Computed values

CaZrNbIr2 [I-4m2] by r²SCAN → ΔEf -0.67 eV per atom
RbMgScCl6 [P-31c] by r2SCAN+rVV10 → magnitude of the Mg quadrupole coupling constant 0.143 MHz, highest Mg NQR frequency 0.043 MHz, Vzz(Sc) -0.016 ×10²¹ V/m², scandium electric field gradient (EFG) asymmetry parameter 0.00, magnitude of the Sc quadrupole coupling constant 0.087 MHz, highest Sc NQR frequency 0.019 MHz
NaNiIO6 [P312, No. 149] by r²SCAN → B0 70 GPa
CaFeRuB2 [I-4m2, No. 119] by r²SCAN → saturation magnetization 0.32 T, spin polarization of the density of states at the Fermi level -70 %